Within PBE, CuInSi [No. 107] is found to have an electronic density of states near the Fermi level (within about 0.2 eV) of 0.411 states/eV per atom.

A two-dimensional crystal of nickel(II) oxide (biaxially strained in plane by -0.75%) was studied in PBE, where its electronic density of states near the Fermi level (within about 0.2 eV) equals 0.685 states/eV per atom, its spin polarisation in the vicinity of the Fermi level equals -36.38 % and its maximum atom-resolved spin moment equals 0.841 μB.

ordered Mg₀.₂₅Cd₀.₇₅O [No. 156] (-1% [0001] uniaxial strain) was studied in AM05, where its ΔE vs. the undeformed cell equals 0.363 meV per atom and its longitudinal stress in uniaxial tension (+) or compression (−) equals -0.683 GPa.

Within PBEsol, Mo2CoNiSi2 [R-3m] is found to have an average volume per atom of 14.2 Å³ per atom.

Within PET-MAD-S 1.6 (machine-learned potential), Ru₃Rh [No. 187] is found to have an average volume per atom of 13.6 Å³ per atom.

Within HSE06@PBE, La₂YLuO₆ [No. 156] is found to have a computed band gap E_g of 5.94 eV.

ordered Cd₀.₂₅Zn₀.₇₅Se [No. 38] was studied in PBE, where its directional harmonic mean hole mass ⟨1/m_h*⟩⁻¹ equals 0.204 m_e.

Within LAK, OsTcO₆ [No. 123] (remark: doubtful: it includes the strain energy of another functional's geometry) is found to have an enthalpy of formation of -1.32 eV atom⁻¹.

Li₃PSeS₃ [No. 38] was studied in MACE-MPA-0+D3(BJ) (machine-learned potential), where its enthalpy of formation equals -0.97 eV atom⁻¹.

A sheet of Al2SeS was studied in PBE (remark: doubtful), where its VBM depth below vacuum equals 6.04 eV.

MnCo₃ [No. 123] (under biaxial strain of +2% in the (001) plane) was studied in PBE, where its computed band gap E_g equals 0.00 eV.

Within LDA, TaMoS₄ [No. 187] (external pressure of 1.5 GPa) is found to have an electronic density of states near the Fermi level (within about 0.2 eV) of 0.395 states/eV per atom.

In the lab, SnS (orthorhombic, Pnma) shows a hole mass of 0.95 m_e (density-of-states). β-SnS [Cmcm] was studied in rev-vdW-DF2, where its directional harmonic mean hole mass ⟨1/m_h*⟩⁻¹ equals 0.120 m_e.

Within PBE+U, FeReO₅ [No. 85] is found to have a maximum atom-resolved spin moment of 4.200 μB.

L10 PtHg was studied in r2SCAN, where its enthalpy of formation equals 0.02 eV atom⁻¹.

Within PBE+D3(BJ), TiPtTe₄ [No. 10] (external pressure of 4 GPa) is found to have an average volume per atom of 23.8 Å³ per atom.

ordered InAs₀.₅P₀.₅ [No. 156] was studied in AM05, where its average volume per atom equals 26.9 Å³ per atom.

Within PBE, Na6CS [P-6m2] is found to have an enthalpy of formation of 0.13 eV atom⁻¹.

Pb₃S₂Se [No. 164] (+0.75% [112̄0] uniaxial strain) was studied in PBEsol, where its mean transverse strain ε_trans equals -0.231 %.

Within PBEsol, Ge2SiC [Pmm2] (at 3 GPa) is found to have an average volume per atom of 16.2 Å³ per atom.

Within LDA, MnNiP [No. 189] (under biaxial strain of -3.6% in the (0001) plane) is found to have an average volume per atom of 10.2 Å³ per atom.

2H-gold was studied in PBEsol, where its lowest zone-center optical phonon frequency (negative if imaginary) equals 40.55 1/cm.

EuAgCu5 [Pnma] was studied in PBE+U, where its enthalpy of formation equals -0.07 eV atom⁻¹.

Within MACE-MPA-0 (machine-learned potential), SnVGe₂ [No. 115] is found to have an average volume per atom of 26.6 Å³ per atom.

Within CHGNet 0.3.0 (machine-learned potential), ordered In₀.₂Al₀.₂Ga₀.₆Sb [No. 6] (+2% [001] uniaxial strain) is found to have an average volume per atom of 31.2 Å³ per atom.

Within HSE06@PBE, ordered Hg₀.₂₅Zn₀.₇₅S₀.₅Se₀.₅ [No. 8] (-1.5% [100] uniaxial strain) is found to have a computed band gap E_g of 1.46 eV.

InAu₂Sn [No. 216] was studied in MACE-MPA-0 (machine-learned potential), where its C11 equals 55.89 GPa, its C12 equals 77.28 GPa and its C44 equals -12.54 GPa.

Within LAK, VSiC₂ [No. 186] (remark: doubtful: it includes the strain energy of another functional's geometry) is found to have an enthalpy of formation of 0.02 eV atom⁻¹.

Within MACE-MPA-0 (machine-learned potential), YPtSn₂ [No. 123] is found to have an enthalpy of formation of -0.62 eV atom⁻¹.

ZrMoS4 [P-6m2] (+2% biaxial strain in the (0001) plane) was studied in rev-vdW-DF2 (remark: doubtful), where its electronic density of states near the Fermi level (within about 0.2 eV) equals 0.188 states/eV per atom.

Within PBE, ordered In₀.₇₅Ga₀.₂₅P [No. 215] (-3% [110] uniaxial strain) is found to have a density ρ of 4.545 g/cc, an average nearest-neighbor distance ⟨d_NN⟩ of 2.460 Å, a minimum distance from P to its nearest neighbors of 2.398 Å, a maximum first-shell P–neighbour separation r_max of 2.566 Å and a mean transverse strain ε_trans of 0.762 %.

sodium tetrathiotantalate [No. 217] was studied in PBE, where its computed minimum direct band gap equals 2.171 eV.